Simulation summary

compound  space group  system  method  remark  result
Ca₂GeSiN₄  I4̄, #82  Al at the Si position (Al_Si)  r²SCAN with HSE06 band edges  -  N_unpaired (q = +2) 1; N_unpaired (q = +1) 0.00; N_unpaired (q = 0) 1; N_unpaired (q = -1) 0.00
BaGa2Si2O8  C2/c  Cr on Ga's site, site 8f at 0.13 0.43 0.89  r²SCAN with HSE06 band edges  -  N_unpaired (q = +3) 0.00; N_unpaired (q = +2) 1; N_unpaired (q = +1) 2; N_unpaired (q = 0) 3; N_unpaired (q = -1) 4; N_unpaired (q = -2) 3
Ba₄B₂ON₄  Cmce, #64  C at the N position (C_N)  r²SCAN with HSE06 band edges  -  N_unpaired (q = +1) 2; N_unpaired (q = 0) 1; N_unpaired (q = -1) 0.00
CaBi2Ta2O9  Cmc21  O vacancy, site 4a at 0 0.33 0.43  r²SCAN with HSE06 band edges  further charges may be stable  N_unpaired (q = +2) 0.00; N_unpaired (q = +1) 1; N_unpaired (q = 0) 0.00
alpha-SnSe  -  Sn interstitial (Snᵢ)  r²SCAN+rVV10 with HSE06 band edges  further charges may be stable  N_unpaired (q = +4) 0.00; N_unpaired (q = +3) 1; N_unpaired (q = +2) 0.00; N_unpaired (q = 0) 0.00
ullmannite-type IrSbSe  P213  N on Se's site  r²SCAN with HSE06 band edges  -  N_unpaired (q = +3) 0.00; N_unpaired (q = +1) 0.00; N_unpaired (q = 0) 1; N_unpaired (q = -1) 0.00
Ba3SiO5  I4/mcm  Cl on O's site, site 4c at 0 0 0  r²SCAN with HSE06 band edges  further charges may be stable  N_unpaired (q = +1) 0.00; N_unpaired (q = 0) 1
Ga4SiO8  C2/m  Ga vacancy, site 4i at 0.46 0 0.28  r²SCAN with HSE06 band edges  -  N_unpaired (q = -2) 1; N_unpaired (q = -3) 0.00
MgTa₂O₆  Pbcn, #60  interstitial H atom (Hᵢ)  r²SCAN with HSE06 band edges  -  N_unpaired (q = +1) 0.00; N_unpaired (q = 0) 1; N_unpaired (q = -1) 0.00
K₂Sn(NH₂)₆  R3̄, #148  K vacancy (V_K)  r²SCAN with HSE06 band edges  further charges may be stable  N_unpaired (q = 0) 1; N_unpaired (q = -1) 0.00
Ca3B2N4  Pnnm  Ca vacancy, site 2a at 0 0 0  r²SCAN with HSE06 band edges  further charges may be stable  N_unpaired (q = -1) 1; N_unpaired (q = -2) 0.00
Cu2HgSiSe2S2  Fmm2  N on Se's site  r²SCAN with HSE06 band edges  further charges may be stable  N_unpaired (q = 0) 1; N_unpaired (q = -1) 0.00
NdGa3(BO3)4  R32  Ga vacancy  r²SCAN with HSE06 band edges  -  N_unpaired (q = -2) 1; N_unpaired (q = -3) 0.00
Ba₂YAlSe₅  P1̄, #2  K at the Ba position (K_Ba), Wyckoff site 2i, x = 0.13, y = 0.48, z = 0.29  r²SCAN+rVV10 with HSE06 band edges  further charges may be stable  N_unpaired (q = 0) 1; N_unpaired (q = -1) 0.00
V₂O₃(SeO₄)₂  C2/c, #15  Cl at the O position (Cl_O), Wyckoff site 8f, x = 0.15, y = 0.12, z = 0.91  r²SCAN with HSE06 band edges  -  N_unpaired (q = +1) 0.00; N_unpaired (q = 0) 1; N_unpaired (q = -1) 0.00
Ba(PF₆)F  P1̄, #2  Cl at the F position (Cl_F), Wyckoff site 2i, x = 0.28, y = 0.59, z = 0.59  r²SCAN with HSE06 band edges  further charges may be stable  N_unpaired (q = +2) 0.00; N_unpaired (q = +1) 1; N_unpaired (q = 0) 0.00
Ca4Nb2O9  P21/c  Ca on Nb's site, site 4e at 0.33 0.51 0.16  r²SCAN with HSE06 band edges  -  N_unpaired (q = +3) 0.00; N_unpaired (q = +2) 1; N_unpaired (q = +1) 0.00; N_unpaired (q = -1) 0.00; N_unpaired (q = -3) 0.00
InAlN2  Pmc21  In vacancy  r²SCAN with HSE06 band edges  -  N_unpaired (q = +3) 0.00; N_unpaired (q = +1) 0.00; N_unpaired (q = 0) 3; N_unpaired (q = -1) 2; N_unpaired (q = -2) 1
Sr₂SmSbO₆  P2₁/c, #14  Si at the Sb position (Si_Sb)  r²SCAN with HSE06 band edges  further charges may be stable  N_unpaired (q = 0) 1; N_unpaired (q = -1) 0.00
AcSF  P4/nmm, #129  Mg at the Ac position (Mg_Ac)  r²SCAN with HSE06 band edges  further charges may be stable  N_unpaired (q = 0) 1; N_unpaired (q = -1) 0.00
Ba₂ZnO₃  C2/c, #15  Zn vacancy (V_Zn)  r²SCAN with HSE06 band edges  further charges may be stable  N_unpaired (q = +1) 1; N_unpaired (q = -1) 1; N_unpaired (q = -2) 0.00
takedaite (Ca₃(BO₃)₂)  -  B interstitial (Bᵢ)  r²SCAN with HSE06 band edges  further charges may be stable  N_unpaired (q = +3) 0.00; N_unpaired (q = +1) 0.00; N_unpaired (q = 0) 1; N_unpaired (q = -1) 0.00
Ag₂BeGeS₄  I4̄, #82  Al at the Be position (Al_Be)  r²SCAN with HSE06 band edges  -  N_unpaired (q = +1) 0.00; N_unpaired (q = 0) 1; N_unpaired (q = -1) 0.00
LiBeN  P2₁/c, #14  N vacancy (V_N)  r²SCAN with HSE06 band edges  -  N_unpaired (q = +3) 0.00; N_unpaired (q = +2) 1; N_unpaired (q = +1) 0.00; N_unpaired (q = 0) 1; N_unpaired (q = -1) 0.00